r²SCAN run on diamond cubic Si (space group Fd-3m), C on Si's site next to a vacancy of Si, charge +1, C3v symmetry, local vibrational mode: the only one, 2-fold degenerate finished: share of the mode's kinetic energy (on the defect's C) = 0.80, share of the mode's kinetic energy (on a Si 1.91 Å from the defect's C, the highest in share of 3 such) = 0.07, share of the mode's kinetic energy (on a Si 1.91 Å from the defect's C, the 2nd highest in share of 3 such) = 0.06, share of the mode's kinetic energy (on a Si 1.91 Å from the defect's C, the 3rd highest in share of 3 such) = 0.06
r²SCAN run on 4H-carborundum, nitrogen–nitrogen complex (N_i–N_i), 4H polytype, charge -2, Cs symmetry, local vibrational mode: the 3rd highest of 6 found about its light atoms, shared by the defect's N and N (remark: further local modes may be missing) finished: share of the mode's kinetic energy (on one of the defect's two N) = 0.44, share of the mode's kinetic energy (on a C 1.44 Å from the defect's N) = 0.31, share of the mode's kinetic energy (on the other of the defect's two N) = 0.10, share of the mode's kinetic energy (on a Si 1.68 Å from the defect's N) = 0.06, share of the mode's kinetic energy (on a nearby C) = 0.02, angle of the motion from the c axis (for one of the defect's two N) = 15 degrees